{"compound": "Al2La6N", "space_group": "Fm-3m", "method": "DFT-r2SCAN", "lanthanum 5d occupation number per atom": 2.1, "band center ε_5d − E_F of occupied La states [eV]": -1.55, "lanthanum 4f occupation number per atom": 0.1, "band center ε_4f − E_F of occupied La states [eV]": -1.56, "aluminum 3p occupation number per atom": 2.1, "band center ε_3p − E_F of occupied Al states [eV]": -1.27}
{"compound": "Pd4Sc4Y5", "space_group": "I4/m", "method": "DFT-r2SCAN", "yttrium 4d occupation number per atom": 2.0, "band center ε_4d − E_F of occupied Y states [eV]": -1.63, "scandium 3d occupation number per atom": 1.8, "band center ε_3d − E_F of occupied Sc states [eV]": -1.28, "palladium 4d occupation number per atom": 9.3, "band center ε_4d − E_F of occupied Pd states [eV]": -3.59}
{"compound": "HfRh6Zr5", "space_group": "C2/m", "method": "DFT-r2SCAN", "hafnium 5d occupation number per atom": 2.9, "band center ε_5d − E_F of occupied Hf states [eV]": -3.15, "zirconium 4d occupation number per atom": 2.9, "band center ε_4d − E_F of occupied Zr states [eV]": -2.59, "rhodium 4d occupation number per atom": 8.3, "band center ε_4d − E_F of occupied Rh states [eV]": -3.09}
{"compound": "lithium calcium phosphate", "space_group": "P31c", "method": "DFT-r2SCAN", "phosphorus 3p occupation number per atom": 1.0, "DOS-weighted average of E − E_VBM over occupied P 3p states [eV]": -4.85, "oxygen 2p occupation number per atom": 5.2, "DOS-weighted average of E − E_VBM over occupied O 2p states [eV]": -2.57}